{"formula": "TlP", "sg": "F-43m", "xc": "HSE06+D3", "calculated band-gap energy [eV]": 0.00}
{"formula": "CsRb2VTe4", "sg": "P2_12_12_1", "xc": "HSE", "calculated band-gap energy [eV]": 1.64}
{"formula": "Cs2GeSbS4I", "sg": "P2_1", "xc": "r²SCAN+rVV10", "calculated band-gap energy [eV]": 2.21}
{"formula": "HgAsP", "sg": "Pna2_1", "xc": "HSE", "calculated band-gap energy [eV]": 1.28}
{"formula": "α-ruthenium tetraphosphide", "xc": "r²SCAN", "calculated band-gap energy [eV]": 0.96, "experiment": "band gap = 0.38 eV (r, CdP4 type, powder, 300 to 500 K, thermal gap, twice the resistivity activation energy, resistivity vs temperature)"}
{"formula": "SnBNSe", "sg": "P2_1", "xc": "r²SCAN+rVV10", "calculated band-gap energy [eV]": 1.57}
{"formula": "Mg3Zn(O2)4", "sg": "R-3", "xc": "r²SCAN", "calculated band-gap energy [eV]": 3.92}
{"formula": "MoZnAs2", "sg": "R3m", "xc": "HSE", "calculated band-gap energy [eV]": 0.30}
{"formula": "CdZnIn4Sn2As8", "sg": "P-4", "xc": "HSE", "calculated band-gap energy [eV]": 0.22}
{"formula": "Li2CaYPd2PbBi", "sg": "P-4m2", "xc": "HSE", "calculated band-gap energy [eV]": 0.09}
{"formula": "MgGa2SiAs4", "sg": "P222_1", "xc": "HSE", "calculated band-gap energy [eV]": 1.34}
{"formula": "TiV5Si2", "sg": "P-4m2", "xc": "r²SCAN", "calculated band-gap energy [eV]": 0.00}